Calculated properties

According to r2SCAN, the (114) surface of TiW3 [Immm] has a work function φ of 4.3 eV.
According to r2SCAN, the (210) surface of B2 CoFe [Pm-3m] has a work function φ of 4.3 eV.
According to r2SCAN, the (010) surface of monoclinic Al$_2$Fe$_8$Si [C2/m] has a work function φ of 4.7 eV.
According to r2SCAN, the (201) surface of tetragonal AlMg [P4/mmm] has a work function φ of 3.8 eV.